At the HSE06 level, Ag on a lattice site in diamond (carbon) (charge +2, spin 1/2, about C3v symmetry, nucleus: C with 3 C at 1.47 to 1.50 Å and 1 Ag at 1.90 Å, 3.16 Å from the atom with the most spin, mean of 3 alike) shows a principal ¹³C hyperfine value (smallest in size) of -0.73 MHz, a principal ¹³C hyperfine value (middle in size) of -0.95 MHz, a principal ¹³C hyperfine value (largest in size) of 12.6 MHz and a core-polarization part of the isotropic ¹³C hyperfine coupling of -4.66 MHz.